Simulation summary

1. HfZrCS (P-3m1): r2SCAN formation energy -1.52 eV/atom
2. K2Li13CuSi4O16 (#12): the study of doping limits (r2SCAN, against HSE06's band edges) n-type doping limit below the conduction-band bottom 3.89 eV
3. CaCu7O12 (Im-3), (111) surface: r2SCAN surface energy 1.34 J/m2
4. La3GaC (#62): r2SCAN formation energy -0.41 eV/atom
5. wurtzstannite copper zinc silicon selenide: HSE06 energy of the cheapest swap of two unlike atoms 0.19 eV
6. (201) LuFe4P2 surface (#136): r2SCAN surface energy 1.78 J/m2
7. ZnAu3O4 (#166): r2SCAN+rVV10 bulk modulus 73 GPa
8. ReTc3O (#164): r2SCAN energy above competing phases 15 meV/atom, cohesive energy 6.32 eV/atom, states at Fermi level 0.59 per eV per atom